tetragonal La3Cu2Ag [P4/mmm]
functional: DFT-r2SCAN
formation energy from the elements: -0.16 eV atom⁻¹

Zr2TeS3 [C2/m]
functional: r2SCAN+rVV10
formation energy from the elements: -1.60 eV atom⁻¹

cubic NiPdPtIn [F-43m]
functional: DFT-r2SCAN
formation energy from the elements: -0.31 eV atom⁻¹

FrDyCdSe3 [Cmcm]
functional: r2SCAN+rVV10
formation energy from the elements: -1.59 eV atom⁻¹

monoclinic Zr4CSe5 [C2/m]
functional: DFT-r2SCAN
formation energy from the elements: -1.44 eV atom⁻¹

cubic Ra2AmOsO6 [Fm-3m]
functional: DFT-r2SCAN
formation energy from the elements: -2.52 eV atom⁻¹

tetragonal Ir3GaAl2 [P4/mmm]
functional: DFT-r2SCAN
formation energy from the elements: -0.83 eV atom⁻¹

monoclinic Rb3Sr2PuO6 [C2/m]
functional: r2SCAN+U
formation energy from the elements: -2.58 eV atom⁻¹

K2NaSnF8 [P2/m]
functional: DFT-r2SCAN
formation energy from the elements: -2.68 eV atom⁻¹

hexagonal BaLa5In3 [P-62m]
functional: DFT-r2SCAN
formation energy from the elements: -0.47 eV atom⁻¹

tetragonal RbLaCr2O8 [P4/nnc]
functional: DFT-r2SCAN
formation energy from the elements: -2.43 eV atom⁻¹

Ca5InSn4 [P4/mmm]
functional: DFT-r2SCAN
formation energy from the elements: -0.65 eV atom⁻¹

hexagonal Ca2CoGa3 [P63/mmc]
functional: DFT-r2SCAN
formation energy from the elements: -0.39 eV atom⁻¹

monoclinic KTl2NiBr6 [P21/c]
functional: r2SCAN+U+rVV10
formation energy from the elements: -0.92 eV atom⁻¹

monoclinic Ba2Al2Si3 [C2/m]
functional: DFT-r2SCAN
formation energy from the elements: -0.36 eV atom⁻¹

orthorhombic La3Ag3Ga2 [Cmcm]
functional: DFT-r2SCAN
formation energy from the elements: -0.44 eV atom⁻¹

orthorhombic Er3Ga5 [Pnma]
functional: DFT-r2SCAN
formation energy from the elements: -0.73 eV atom⁻¹

rhombohedral Ta3V3Sb2 [R32]
functional: DFT-r2SCAN
formation energy from the elements: -0.20 eV atom⁻¹

rhombohedral YbSbO3 [R-3]
functional: DFT-r2SCAN
formation energy from the elements: -2.31 eV atom⁻¹

orthorhombic AgAuF3 [Pmmn]
functional: DFT-r2SCAN
formation energy from the elements: -1.06 eV atom⁻¹

tetragonal VPd14Ag [P4/mmm]
functional: DFT-r2SCAN
formation energy from the elements: -0.09 eV atom⁻¹

RbCaBi [P4/nmm]
functional: r2SCAN+rVV10
formation energy from the elements: -0.88 eV atom⁻¹

NiRh2 [P4/nmm]
functional: DFT-r2SCAN
formation energy from the elements: 0.03 eV atom⁻¹

orthorhombic AuGa [Cmcm]
functional: DFT-r2SCAN
formation energy from the elements: -0.18 eV atom⁻¹